DFT results

According to DD-r2SCANH, rhombohedral boron monophosphide (R3m) has a DD-r²SCANH E_g(min. direct) − E_g(fundamental) of 1.76 eV.

According to HSE06 hybrid DFT, tetragonal magnesium metaborate (I-4) has a theoretical E_g (direct) of 8.87 eV.

At the r2SCAN meta-GGA level, tetragonal CoNiSi4 (P4/mmm) shows a pressure coefficient of the highest zone-center phonon frequency of 3.99 cm⁻¹ per GPa, a Grüneisen parameter γ of the highest Γ-point mode of 1.71, a pressure coefficient of the highest-frequency Raman mode of 3.99 cm⁻¹ per GPa, a smallest zone-centre mode Grüneisen parameter γ_i (ω > 50 cm⁻¹) of 1.46, a bulk modulus B under hydrostatic conditions of 188 GPa and a highest Γ-point phonon frequency without LO–TO splitting of 438 1/cm.

According to r2SCAN meta-GGA, Hf2Ta6MoSn3 (Cccm) has a cell volume per atom of 18.9 Å³/atom.